Formula & Method & Remark & E_act vs. separately adsorbed reactants [eV] \\
\hline
reaction Mo(CH2CHCH2)* + O* → Mo* + CH2CH(CH2)O* on Mo(321) & RPBE//rev-vdW-DF2 & the saddle is only one stage's, and another may be higher; DFT didn't follow the whole path & 2.82 \\
RuHCl(CO)3 + H → RuCl(CO)3 + H2 reaction with all species adsorbed on Ru(0001) & optB88-vdW//rev-vdW-DF2 & the same calculation in rev-vdW-DF2 missed its lab check; a ligand is bound by another atom than usual; only an estimate, as no saddle converged & 0.89 \\
cyclo[C(CH2)CHCHCHCH]* + O* → cyclo[C(CH)CHCHCHCH]* + OH* on Ir(111) & RPBE//rev-vdW-DF2 & - & 1.60 \\
reaction RhCl3* + Si* → RhCl2* + SiCl* on Si-terminated MnP-type RhSi(011) (axes b < a < c) & optB88-vdW//rev-vdW-DF2 & the same calculation in rev-vdW-DF2 missed its lab check; the saddle has no imaginary mode on a rigid slab; the barrier may be too low, as DFT didn't follow the whole path & 0.24 \\